Simulation summary

AgInGa5 (#123), Pd-on-Ag substitution, 1 in 8
functional: optB88-vdW
remark: doubtful: it includes the strain energy of another functional's geometry
substitution energy: -0.98 eV

CuZn8 (#139), Ga-on-Zn substitution (next to 2 Cu and 10 Zn), 1 in 24
functional: r2SCAN
substitution energy: 0.22 eV

hafnium germanate (#113), Si-on-Ge substitution, 1 in 4
functional: PET-MAD-S 1.6+D3(BJ) (machine-learned potential)
substitution energy: -2.67 eV

Hf3Ni4Ge2Si2 (#12), In-on-Si substitution, 1 in 6
functional: BEEF-vdW
remark: doubtful: it includes the strain energy of another functional's geometry
substitution energy: 2.27 eV

reidite (ZrSiO4) (I41/a), Ru substituting for Zr, 1 in 4
functional: HSE06
remark: doubtful: it includes the strain energy of another functional's geometry
substitution energy: 10.28 eV

AuCuSn2 (P-1), Pd substituting for Au (site 1 of 2), 1 in 6
functional: r2SCAN
substitution energy: -0.74 eV

UFeC2 (#129), Lu-on-U substitution, 1 in 8
functional: HSE06
remark: doubtful: it includes the strain energy of another functional's geometry
substitution energy: 0.53 eV

La2Pt3AgSn4 (#115), Bi-on-Sn substitution (site 2 of 3), 1 in 16
functional: MS-PBEl
remark: doubtful: it includes the strain energy of another functional's geometry
substitution energy: 0.96 eV